Computed values

With r²SCAN, we obtain for Mn$_{4}$ZnC$_{2}$As (P$\bar{6}$m2) a largest spin magnetic moment in an atom-centered sphere of 2.32 Bohr magnetons and an energy of the most stable non-altermagnetic spin configuration with respect to the most stable altermagnetic one of -25 meV per magnetic atom.
With r²SCAN, we obtain for barium rhodium iridium oxide (Ba$_{2}$RhIr$_{3}$O$_{12}$) (C2) a largest spin magnetic moment in an atom-centered sphere of 0.37 Bohr magnetons.
Calculations on barium zinc plutonium oxide (Ba$_{3}$ZnPu$_{2}$O$_{9}$) (P$\bar{3}$m1) with r2SCAN+U yield a largest spin magnetic moment in an atom-centered sphere of 2.75 Bohr magnetons, a mean spin splitting ⟨ΔE$_{s}$⟩ of the filled bands (topmost 1 eV) of 0.010 eV, an average spin splitting within 1 eV above the conduction band minimum of 0.002 eV and an energy of the most stable non-altermagnetic spin configuration with respect to the most stable altermagnetic one of 1.4 meV per magnetic atom.
Calculations on manganese zirconium telluride (MnZr$_{4}$Te$_{8}$) (C2/m) with r2SCAN+rVV10 yield a largest spin magnetic moment in an atom-centered sphere of 4.17 Bohr magnetons.
With r2SCAN+U, we obtain for nickel gold fluoride (NiAu$_{2}$F$_{8}$) (P2$_{1}$/c) a largest spin magnetic moment in an atom-centered sphere of 1.74 Bohr magnetons, a mean spin splitting ⟨ΔE$_{s}$⟩ of the filled bands (topmost 1 eV) of 0.014 eV, an average spin splitting within 1 eV above the conduction band minimum of 0.013 eV and an energy of the most stable non-altermagnetic spin configuration with respect to the most stable altermagnetic one of 0.1 meV per magnetic atom.
Calculations on Li$_{2}$V$_{3}$SbO$_{8}$ (R$\bar{3}$m) with r2SCAN+U yield a largest spin magnetic moment in an atom-centered sphere of 1.52 Bohr magnetons and an energy of the most stable non-altermagnetic spin configuration with respect to the most stable altermagnetic one of -34 meV per magnetic atom.
With r2SCAN+U, we obtain for Na$_{4}$Ni(P$_{2}$O$_{7}$)F$_{2}$ (Imma) a largest spin magnetic moment in an atom-centered sphere of 1.72 Bohr magnetons, a mean spin splitting ⟨ΔE$_{s}$⟩ of the filled bands (topmost 1 eV) of 0.009 eV, an average spin splitting within 1 eV above the conduction band minimum of 0.005 eV and an energy of the most stable non-altermagnetic spin configuration with respect to the most stable altermagnetic one of 0.0 meV per magnetic atom.
Calculations on the Ni-Rh-Ir compound NiRh$_{2}$Ir (I4/mmm) with r²SCAN yield a largest spin magnetic moment in an atom-centered sphere of 0.67 Bohr magnetons.
Calculations on vanadium chromium gallium nitride (VCrGaN) (P$\bar{3}$m1) with r²SCAN yield a largest spin magnetic moment in an atom-centered sphere of 2.27 Bohr magnetons.
Calculations on Mn$_{2}$GeTe$_{2}$F$_{2}$ (P$\bar{4}$m2) with r²SCAN yield a largest spin magnetic moment in an atom-centered sphere of 4.26 Bohr magnetons and an energy of the most stable non-altermagnetic spin configuration with respect to the most stable altermagnetic one of -15 meV per magnetic atom.
With r2SCAN+U, we obtain for Mn$_{2}$SiO$_{5}$ (Pnnm) a largest spin magnetic moment in an atom-centered sphere of 3.31 Bohr magnetons and an energy of the most stable non-altermagnetic spin configuration with respect to the most stable altermagnetic one of -6.1 meV per magnetic atom.
Calculations on cesium iron scandium selenide (CsFeScSe$_{3}$) (Cmcm) with r2SCAN+rVV10 yield a largest spin magnetic moment in an atom-centered sphere of 3.24 Bohr magnetons.
With r²SCAN, we obtain for the Zr-Mn-Pd compound ZrMn$_{2}$Pd$_{8}$ (C2/m) a largest spin magnetic moment in an atom-centered sphere of 4.14 Bohr magnetons.
With r2SCAN+rVV10, we obtain for Cs3Bi3USe8 (cesium bismuth uranium selenide) (R-3m) a largest spin magnetic moment in an atom-centered sphere of 2.01 Bohr magnetons.
With r²SCAN, we obtain for intermetallic NbFePd4 (Pmmm) a largest spin magnetic moment in an atom-centered sphere of 3.42 Bohr magnetons.
Calculations on lithium nickel osmium oxide (Li$_{4}$NiOsO$_{6}$) (C2) with r2SCAN+U yield a largest spin magnetic moment in an atom-centered sphere of 1.62 Bohr magnetons.
Calculations on the Co-Rh-Ir compound Co$_{2}$RhIr$_{9}$ (P4/mmm) with r²SCAN yield a largest spin magnetic moment in an atom-centered sphere of 2.05 Bohr magnetons.
Calculations on Ti5Ga3 (I4/mcm) with r²SCAN yield a largest spin magnetic moment in an atom-centered sphere of 0.74 Bohr magnetons and an energy of the most stable non-altermagnetic spin configuration with respect to the most stable altermagnetic one of -49 meV per magnetic atom.
With r²SCAN, we obtain for potassium gadolinium silver sulfide (KGd$_{2}$AgS$_{4}$) (Cmcm) a largest spin magnetic moment in an atom-centered sphere of 6.96 Bohr magnetons and an energy of the most stable non-altermagnetic spin configuration with respect to the most stable altermagnetic one of -3.1 meV per magnetic atom.
Calculations on Sr2CoRuO6 (C2/m) with r2SCAN+U yield a largest spin magnetic moment in an atom-centered sphere of 2.92 Bohr magnetons.
With r2SCAN+U+rVV10, we obtain for sodium nickel chloride (Na$_{2}$NiCl$_{5}$) (P2$_{1}$/m) a largest spin magnetic moment in an atom-centered sphere of 1.14 Bohr magnetons.
With r2SCAN+U, we obtain for LuWO4 (I41/a) a largest spin magnetic moment in an atom-centered sphere of 0.39 Bohr magnetons.
Calculations on scandium titanium antimonide (ScTiSb) (P4/nmm) with r²SCAN yield a largest spin magnetic moment in an atom-centered sphere of 0.67 Bohr magnetons.
Calculations on PbTc(PO$_{4}$)$_{2}$ (C2/m) with r²SCAN yield a largest spin magnetic moment in an atom-centered sphere of 1.67 Bohr magnetons.
With r²SCAN, we obtain for Hf2Co2Sn (Cmmm) a largest spin magnetic moment in an atom-centered sphere of 0.96 Bohr magnetons.
In experiments on CaMn2O4 (orthorhombic, Pbcm), the ordered moment is 3.6 μB (for Mn, 4.2 K). With r2SCAN+U, we obtain for calcium manganese oxide (CaMn$_{2}$O$_{4}$) (P2$_{1}$/m) a largest spin magnetic moment in an atom-centered sphere of 3.31 Bohr magnetons and an energy of the most stable non-altermagnetic spin configuration with respect to the most stable altermagnetic one of -1.4 meV per magnetic atom.
With r2SCAN+U+rVV10, we obtain for KAgCuCl5 (C2/c) a largest spin magnetic moment in an atom-centered sphere of 0.54 Bohr magnetons and an energy of the most stable non-altermagnetic spin configuration with respect to the most stable altermagnetic one of -41 meV per magnetic atom.
With r2SCAN+U, we obtain for CrSbO$_{5}$ (C2/c) a largest spin magnetic moment in an atom-centered sphere of 0.76 Bohr magnetons.
Calculations on radium cerium bromide (RaCeBr$_{4}$) (C2/c) with r2SCAN+U yield a largest spin magnetic moment in an atom-centered sphere of 1.35 Bohr magnetons.
With r²SCAN, we obtain for the Hf-Mn-Au compound Hf$_{3}$Mn$_{2}$Au (P4/mmm) a largest spin magnetic moment in an atom-centered sphere of 3.16 Bohr magnetons.
Calculations on Magnéli phase Ti$_{9}$O$_{17}$ with r2SCAN+U yield a largest spin magnetic moment in an atom-centered sphere of 0.58 Bohr magnetons.
With r2SCAN+U, we obtain for cerium indium bromide (Ce$_{2}$InBr$_{8}$) (C2/m) a largest spin magnetic moment in an atom-centered sphere of 1.03 Bohr magnetons.